Calculated properties

MnCoB (space group Pmma, No. 51) was studied in r²SCAN + SOC, where its magnetic anisotropy constant equals 0.35 MJ/m³, its magnetic anisotropy energy equals 0.031 meV per magnetic atom, its magnetic anisotropy field equals 0.54 T, its magnetic hardness parameter equals 0.40 and its bound on the energy product equals 478 kJ/m³. Within r²SCAN with HSE06 band edges, a potassium substitutional on barium in BaMgO2 (space group P4/nmm, No. 129) (in the growth that favours it most) (remark: further charges may be stable) is found to have a formation energy with Fermi level in mid gap of -0.58 eV. Within DFT (r2SCAN), PdPtZn (space group I4mm, No. 107) is found to have a field gradient Vzz (Pt) of 5.84 ×10²¹ V/m² and a field gradient's asymmetry (Pt) of 0.00. LaAuZn2Ge (space group Imm2, No. 44) was studied in DFT (r2SCAN), where its quadrupole coupling size (Au) equals 158 MHz and its highest NQR line (Au) equals 90.7 MHz. Within r²SCAN+rVV10 with HSE06 band edges, an InSe(0001) [P-6m2]/CrGeTe3(0001) junction (remark: this method missed its lab check) is found to have a valence offset (film less substrate) of -0.49 eV and a conduction offset (film less substrate) of 0.07 eV. Within r²SCAN with HSE06 band edges, V on Al's site in Al4CO4 (space group Cmc21) (site 4a at 0 0.4 0.08) is found to have a zero phonon line (hole capture at charge 0) of 2.60 eV, a relaxation energy (hole capture at charge 0) of 0.85 eV, a mean phonon energy (hole capture at charge 0) of 92 meV, a lower bound on the Huang Rhys factor (hole capture at charge 0) of 9.2, a classical barrier to nonradiative capture (hole capture at charge 0) of 0.91 eV and an emission peak if radiative (hole capture at charge 0) of 1.75 eV. Ra2Te3 (space group P-1, No. 2) was studied in r²SCAN+rVV10 shifted to the HSE06 gap, where its refractive index at 589 nm equals 3.82. CsSr2OsO5 (space group Immm, No. 71) was studied in DFT (r2SCAN), where its field gradient Vzz (Os) equals 22.7 ×10²¹ V/m², its field gradient's asymmetry (Os) equals 0.45, its quadrupole coupling size (Os) equals 473 MHz and its highest NQR line (Os) equals 244 MHz.